Simulation summary

Ti2Pt9Ge (space group #123), neutral platinum-site vacancy (V_Pt) (site 1 of 4), 24-atom cell / HSE06 hybrid DFT (remark: doubtful: the average over energy may be far from the value at the Fermi level itself, and can even change the other way) / D(E) averaged from about 0.4 eV below to about 0.4 eV above EF 0.287 states/eV per atom
Ta2NbC3 (space group #63), (0 0 1) surface plane, 4.4 Å film / DFT-LDA / D(E) averaged from about 0.2 eV below to about 0.2 eV above EF 0.350 states/eV per atom
InAlBP3 (space group Pmn21), Si substituting for In, 1 in 4 / DFT (PBEsol) / computed electronic gap between occupied and empty levels 0.000 eV
YIrSi (space group #62), neutral iridium-on-yttrium antisite defect (Ir_Y), 24-atom cell / r2SCAN meta-GGA / mean radial displacement of the defect's first coordination shell (positive outward) -0.064 Å / largest displacement of a host atom 0.180 Å
Y3NiGa3Si2 (space group P-62m) / PET-OMat-S (machine-learned potential) / elastic modulus C44 74.36 GPa / VRH Poisson's ratio 0.263 / polycrystalline longitudinal elastic wave velocity vl 5.049 km/s / polycrystalline transverse sound velocity 2.865 km/s / θD^el 355.9 K
ordered In0.25Al0.75N (space group #4), phosphorus-for-nitrogen substitution (P_N) (site 1 of 4), 1 in 16 / GW (G0W0 from r2SCAN) / computed largest energy gap near the Fermi level 3.655 eV / computed electronic gap between occupied and empty levels 3.655 eV
ordered Cs2S0.5Se0.5 (space group #166) / B3PW91 / computed bandgap 3.21 eV
Zr5NbBC4 (space group #12) / r2SCAN+SOC / D(E) averaged from about 0.4 eV below to about 0.4 eV above EF 0.306 states/eV per atom